First-principles data

Crystal  Symmetry  Functional  Remark  Energy relative to the Pbcn structure [meV/atom]
α-quartz GeO2  P3121  MACE-MPA-0 (machine-learned potential)  -  -40.85
akimotoite (magnesium metasilicate)  R3̄, #148  DFT (LDA)  doubtful  28.86